Computed values

At the DFT-PBEsol level, Ta3Pb in I-42m (-4.5% biaxial strain in the (110) plane) shows a V/N of 19.1 Å3/atom.
According to DFT-PBEsol, Zn2MnCaBaAs2O2 in I4mm has a V/N of 17.3 Å3/atom.
According to BLYP, AlPt2Ca2 in Immm (+1.5% axial strain in the [001] direction) has a V/N of 22.6 Å3/atom.
At the DFT-r2SCAN level, Cr3V3Ge2 in R32 (biaxially strained by +1.6% in the (0001) plane) shows a V/N of 12.7 Å3/atom.
According to DFT-PBEsol, SnCs2BrCl3I2 in Aem2 has a V/N of 36.6 Å3/atom.
According to DFT-PBEsol, NiVAs in Pnma (+3% axial strain in the [100] direction) has a V/N of 12.7 Å3/atom.
At the MACE-MPA-0 (machine-learned potential) level, PbB2HfO6 in R-3 shows a V/N of 12.6 Å3/atom.
At the DFT-r2SCAN level, Al5CuAgRh in P3m1 shows a V/N of 15.4 Å3/atom.